CsAgBiCl6(100) slab (C2, monoclinic), slab thickness = 3.6 Å by GGA-PBEsol -> γ_surf 0.16 J/m^2
Fe5Sn (C2/m), (100) surface, 14.3 Å film by HSE06 hybrid DFT (remark: doubtful: it includes the strain energy of another functional's geometry) -> γ_surf 1.89 J/m^2
CaTiF6(100) slab (C2/m, monoclinic), slab thickness = 8.2 Å by HSEsol (remark: doubtful: it includes the strain energy of another functional's geometry) -> γ_surf 0.29 J/m^2
TiNb2Ge6(001) slab (C222, orthorhombic), slab thickness = 20.3 Å by HSE06 hybrid DFT (remark: doubtful: it includes the strain energy of another functional's geometry) -> γ_surf 2.13 J/m^2
YCu2As2 (P-3m1), (11-20) surface, 8.1 Å film by r2SCAN+SOC (remark: doubtful: it includes the strain energy of another functional's geometry) -> γ_surf 0.96 J/m^2
Ca4Ag2ZnGa(11-20) slab (R-3m, rhombohedral), slab thickness = 10.3 Å by HSE06 hybrid DFT (remark: doubtful: it includes the strain energy of another functional's geometry) -> γ_surf 0.66 J/m^2
Sc6ZnBi2(10-10) slab (P-62m, hexagonal), slab thickness = 6.7 Å by SevenNet-l3i5 (machine-learned potential) -> γ_surf 0.65 J/m^2
Y2AuZn(110) slab (Fm-3m, cubic), slab thickness = 7.5 Å by r2SCAN meta-GGA -> γ_surf 1.10 J/m^2
MoRu2(0001) slab (P63/mmc, hexagonal), slab thickness = 19.6 Å by GGA-PBEsol -> γ_surf 2.41 J/m^2
wurtzite-stannite Cu2CdGeSe4(010) slab, slab thickness = 13.7 Å by HISS (remark: doubtful: it includes the strain energy of another functional's geometry) -> γ_surf 0.62 J/m^2
ZrIr4Sn6(001) slab (I-42m, tetragonal), slab thickness = 14.4 Å by r2SCAN meta-GGA -> γ_surf 1.07 J/m^2
KSnH (Ama2), (100) surface, 7.0 Å film by PET-OMat-S+D3(BJ) (machine-learned potential) -> γ_surf 0.41 J/m^2
Mg2Pb2SnS5 (R3m), (11-20) surface, 7.9 Å film by vdW-DF2 (remark: doubtful: it includes the strain energy of another functional's geometry) -> γ_surf 0.20 J/m^2
Ti2ZnN(001) slab (Cmcm, orthorhombic), slab thickness = 8.3 Å by GGA-PBEsol -> γ_surf 1.89 J/m^2
Ti8Nb(110) slab (I4/mmm, tetragonal), slab thickness = 12.3 Å by r2SCAN meta-GGA -> γ_surf 1.82 J/m^2
Cd2STe(100) slab (Pmn21, orthorhombic), slab thickness = 13.1 Å by GGA-PBEsol -> γ_surf 0.29 J/m^2